First-principles data

[ωB97M-V/C-PCM//B3LYP-D4] aqueous oxidation of the Si-Si bond of Si(SiH3)2(OH)-SiH3 (a cluster model of silicon) by peracetic acid with HF, 3 further explicit waters, etchant at 1 mol/L, its parts already together, an alternative to the lowest path found, one-step oxidation (remark: this method missed its lab check): Gibbs free energy of activation ΔG‡ at 25 °C for the greatest climb from the reactants or any previously reached minimum = 97.2 kJ/mol
[RPBE//r2SCAN+rVV10] W(110) with 8.0×10¹⁴ O/cm² on its terrace, etch step *WO2 + *O → WO3(g) (the W is an adatom, and takes O from the terrace), cell area 1.13 nm² (remark: not checked against measurements; a higher saddle may lie on the way): forward activation energy = 0.78 eV, reverse activation energy from the adsorbed products = 0.70 eV, overall activation barrier including product desorption (maximum energy increase from any state to a subsequent one) = 3.76 eV
[HSE06 + Boltzmann transport with a constant mean free path] LiAg2Ge (Fm-3m), r2SCAN structure (remark: not checked against measurements): transverse orbital magnetoresistance Δρ/ρ at Bλ = 100 T nm (averaged over three axes) = 0.51 %, transverse orbital magnetoresistance Δρ/ρ at Bλ = 1000 T nm (averaged over three axes) = 21 %, orbital magnetoresistance with field parallel to current (average of three axes, B times mean free path = 100 T nm) = 0.51 %, orbital magnetoresistance with field parallel to current (average of three axes, B times mean free path = 1000 T nm) = 17 %
[LDA on PBEsol geometries] Ti (P6_3/mmc), randomly distributed Si_Ti substitutional defects, 12.0 for every 100 atomic sites of the perfect crystal: g(E_F), electronic density of states per atom at the Fermi level = 1.1 states/(eV atom)